- the aqueous cleavage of the Sn-O bond of Sn(OH)2F-OSn(OH)3 (a cluster model of SnO2) by F⁻, 3 further explicit waters, etchant at 1 mol/L, a path on which the metal first binds the new group: r2SCAN-D4/SMD//B3LYP-D4 (remark: this method missed its lab check; the metal has fewer neighbors than in many solids, so may react far more easily than its film; the metal may hold too few waters; ωB97M-V's barriers on metals are below measured ones; forms with a further bridge, which can be much lower, were left out) Gibbs energy barrier at 25 °C (largest rise from the reactants or any minimum reached first) 55.6 kJ/mol, log10 of the Eyring rate per bond in s⁻¹ (25 °C, 1 mol/L of etchant) 3.1